Computed values

| Formula | Space group | System | observed | Functional | Remark | Result |
|---|---|---|---|---|---|---|
| rhombohedral C2CaCl6O6S2 | R-3, No. 148 | - | - | SOGGA | - | me* 1.55 m_0 |
| Ta4CrW3N4 | I4mm | -1.5% biaxial strain in the (001) plane | - | HSE06 | - | computed VBM–CBM gap 0.00 eV |
| Ta4Ga3Al | Pmm2 | +1% uniaxial strain along [001] | - | r2SCAN+SOC | - | computed VBM–CBM gap 0.00 eV |
| monoclinic Ba2O3V | C2/m, No. 12 | - | - | HSE06 | - | net magnetic moment μ 0.00 μB/atom |
| SrRhAs | P213 | - | - | PBEsol | - | DOS near EF (about ±0.4 eV) 0.327 states/eV per atom |
| monoclinic IrLa2NiRu2 | C2/m, No. 12 | - | - | PBEsol | - | DOS near EF (about ±0.2 eV) 0.837 states/eV per atom |
| monoclinic Se2Si | C2/c, No. 15 | - | Se2Si (phase not stated): formation enthalpy -177.6 kJ/mol (single crystal, 298.15 K, fluorine combustion calorimetry) | r2SCAN | - | ΔEf -0.27 eV per atom |
| orthorhombic Al6CuRu2 | Immm, No. 71 | - | - | PBEsol | - | B0 114 GPa |
| tetragonal Ge4MnS5 | I4, No. 79 | ferromagnetic | - | optB88-vdW | - | largest single-site spin moment (m_max) 4.371 Bohr magnetons |
| MgHgZn2Te4 | Ama2 | - | - | PET-OMAD-S+D3(BJ) (machine-learned potential) | - | Voigt–Reuss–Hill shear modulus 15.63 GPa; Young's modulus (Voigt–Reuss–Hill average) 42.25 GPa; highest zone-center phonon frequency of the computed cell 271.1 cm-1; ΔE vs. I-42m order 1.778 meV atom⁻¹; Poisson's ratio (Voigt–Reuss–Hill average) 0.351; polycrystalline longitudinal elastic wave velocity vl 3.358 km/s |
| In2Ga2AsSb3 | R-3m | -2.25% uniaxial strain along [0001] | - | PET-OMAD-S (machine-learned potential) | - | atomic volume 23.9 Å³ per atom |
| tetragonal AlPt2Ti | P4/mmm, No. 123 | (001)-plane biaxial strain: -1% | - | r2SCAN | without LO-TO splitting | highest-frequency Γ mode without LO–TO splitting 351 cm-1 |
| Nb3Co2Cu | P4/mmm | - | - | PBEsol | - | DOS near EF (about ±0.2 eV) 0.985 states/eV per atom; Voigt–Reuss–Hill shear modulus 54.75 GPa; Young's modulus (Voigt–Reuss–Hill average) 150.8 GPa; elastic constant C11 303.9 GPa; elastic constant C12 141.0 GPa; elastic constant C13 167.9 GPa |
| orthorhombic GeTe | Pmma, No. 51 | - | GeTe (amorphous): optical gap 0.7 eV (amorphous) | rev-vdW-DF2 | - | computed VBM–CBM gap 0.00 eV |
| cubic Cs2F6RbSc | Fm-3m, No. 225 | - | - | PBEsol | - | computed minimum direct band gap 6.708 eV |
| tetragonal Cu8V | I4/mmm, No. 139 | under uniaxial strain of +4.5% in the [001] direction | - | PBEsol+DMFT | not the ground state | maximum long-time d-shell magnetic moment in the paramagnetic phase 2.676 Bohr magnetons; maximum instantaneous local moment of a d shell 3.047 Bohr magnetons |
| tetragonal CrNb4 | I4/m, No. 87 | - | - | r2SCAN | - | DOS near EF (about ±0.2 eV) 1.219 states/eV per atom |
| SnGeSSe3 | P21/m | +4.5% biaxial strain in the (100) plane | - | HSE06+D3 | - | computed minimum direct band gap 1.037 eV; elastic strain energy 41.57 meV atom⁻¹; average in-plane normal stress (+ tensile, − compressive) 5.673 GPa |
| tetragonal Mg7MnO8 | P4/mmm, No. 123 | under uniaxial strain of +1% in the [110] direction | - | HSE06 | - | net magnetic moment μ 0.31 μB/atom |
| orthorhombic CuGeO3 | - | sheared by +3% between the [001] and [100] axes | - | optB88-vdW | - | DOS near EF (about ±0.2 eV) 0.294 states/eV per atom; spin polarization near the Fermi level -41.77 %; largest single-site spin moment (m_max) 0.555 Bohr magnetons |
| tetragonal BeHgSe4Si | I-4, No. 82 | lattice parameters set to BeHgGeSe4 values | - | HSE06 | - | computed minimum direct band gap 2.141 eV |
| tetragonal In2PSb | P-4m2, No. 115 | pressure: 1.5 GPa | - | r2SCAN+SOC | - | atomic volume 23.7 Å³ per atom |
| rhombohedral CIN | R3m, No. 160 | - | - | SevenNet-0+D3(BJ) (machine-learned potential) | - | atomic volume 25.1 Å³ per atom |
| cubic FeIrTiZn | F-43m, No. 216 | AFM ↑↑↓↓ | - | PBEsol | - | DOS near EF (about ±0.4 eV) 1.111 states/eV per atom; largest single-site spin moment (m_max) 0.508 Bohr magnetons; total energy with respect to the ferromagnetically initialised state 44.72 meV per Fe atom |